Computed values

When orthorhombic C4H6N2S2Sn (space group Pmmn, orthorhombic) (at 4 GPa) is calculated with r2SCAN+rVV10+SOC, the hole conductivity effective mass (directional harmonic mean) is 2.047 m_e. When CaNiSi2 (space group R-3m) is calculated with HSE, the Debye temperature from elastic constants is 478.4 K.